Computed values

m-ZrO2, magnesium–titanium defect pair (Mg_Zr–Ti_Zr), charge -1, spin 1/2, about C1 symmetry, nucleus: Ti with 7 O at 1.78 to 2.51 Å, part of the defect, 4.22 Å from the atom with the most spin by DD-PBE0 on HSE06 geometries (remark: not checked against measurements; this charge is never the stable one) -> quadrupole coupling constant eQV_zz/h for titanium-47 21.1 MHz
w-AlN, magnesium–titanium defect pair (Mg_Al–Ti_Al), charge +1, spin 1/2, about Cs symmetry, nucleus: Ti with 4 N at 1.88 to 1.93 Å, part of the defect, 4.99 Å from the atom with the most spin by PBEsol on HSE06 geometries (remark: not checked against measurements) -> quadrupole coupling constant eQV_zz/h for titanium-47 10.8 MHz
4H-SiC, beryllium–titanium defect pair (Be_Si–Ti_Si), 4H polytype, charge 0, spin 1, on the hexagonal site of Si and the quasi-cubic site of Si, about Cs symmetry, nucleus: Ti with 4 C at 1.99 to 2.06 Å, part of the defect, 4.33 Å from the atom with the most spin by r²SCAN on HSE06 geometries (remark: not checked against measurements) -> quadrupole coupling constant eQV_zz/h for titanium-47 15.4 MHz
rutile TiO2 (P42/mnm), Ag on Ti's site, charge -2, spin 1/2, about C2h symmetry, nucleus: Ti with 6 O at 1.85 to 2.00 Å, 3.58 Å from the atom with the most spin, mean of 4 alike by DD-PBE0 on HSE06 geometries (remark: not checked against measurements) -> quadrupole coupling constant eQV_zz/h for titanium-47 -30.3 MHz